First-principles data

derived from our DFT code (r²SCAN) and from the RPA on formation and cohesion (on r²SCAN's orbitals) run on Ge4Hf2Ti3 [P21/c, No. 14] finished: excess of the RPA's formation energy over the functional's = 0.056 eV per atom
derived from our DFT code (r²SCAN) and from the RPA on formation and cohesion (on r²SCAN's orbitals) run on spinel zinc gallium oxide [Fd-3m, No. 227] finished: excess of the RPA's formation energy over the functional's = -0.068 eV per atom
derived from our DFT code (r²SCAN) and from the RPA on formation and cohesion (on r²SCAN's orbitals) run on Ca3Ge4Pt4 [Immm, No. 71] finished: excess of the RPA's formation energy over the functional's = 0.104 eV per atom
derived from our DFT code (r²SCAN) and from the RPA on formation and cohesion (on r²SCAN's orbitals) run on CaFeOSe [Cmc21, No. 36] finished: excess of the RPA's formation energy over the functional's = -0.006 eV per atom
derived from our DFT code (r²SCAN) and from the RPA on formation and cohesion (on r²SCAN's orbitals) run on cubic perovskite BaNbO3 finished: excess of the RPA's formation energy over the functional's = 0.056 eV per atom
derived from VASP (r²SCAN) and from the RPA on formation and cohesion (on r²SCAN's orbitals) run on AgLaMg [P-62m, No. 189] finished: excess of the RPA's formation energy over the functional's = 0.041 eV per atom
derived from our DFT code (r²SCAN) and from the RPA on formation and cohesion (on r²SCAN's orbitals) run on AlBCu2Se4 [I-4, No. 82] finished: excess of the RPA's formation energy over the functional's = -0.09 eV per atom
derived from our DFT code (r²SCAN) and from the RPA on formation and cohesion (on r²SCAN's orbitals) run on MAX-phase niobium germanium carbide finished: excess of the RPA's formation energy over the functional's = -0.023 eV per atom
derived from VASP (r²SCAN) and from the RPA on formation and cohesion (on r²SCAN's orbitals) run on NiTi2Zr [Cmcm, No. 63] finished: excess of the RPA's formation energy over the functional's = 0.041 eV per atom
derived from our DFT code (r²SCAN) and from the RPA on formation and cohesion (on r²SCAN's orbitals) run on potassium fluorohafnate (K2HfF6) [Fm-3m, No. 225] finished: excess of the RPA's formation energy over the functional's = 0.091 eV per atom
derived from our DFT code (r²SCAN) and from the RPA on formation and cohesion (on r²SCAN's orbitals) run on CaGe [Cmcm, No. 63] finished: excess of the RPA's formation energy over the functional's = 0.11 eV per atom
derived from our DFT code (r²SCAN) and from the RPA on formation and cohesion (on r²SCAN's orbitals) run on C2STi3 [P63/mmc, No. 194] finished: excess of the RPA's formation energy over the functional's = 0.059 eV per atom
derived from VASP (r²SCAN) and from the RPA on formation and cohesion (on r²SCAN's orbitals) run on BeGaTa [P63/mmc, No. 194] finished: excess of the RPA's formation energy over the functional's = 0.00 eV per atom
derived from ABINIT (r²SCAN) and from the RPA on formation and cohesion (on r²SCAN's orbitals) run on Al2C2Nb3Ti [P3m1, No. 156] finished: excess of the RPA's formation energy over the functional's = 0.006 eV per atom
derived from our DFT code (r²SCAN) and from the RPA on formation and cohesion (on r²SCAN's orbitals) run on Sr2Pt7Al12 [P-6] finished: excess of the RPA's formation energy over the functional's = 0.038 eV per atom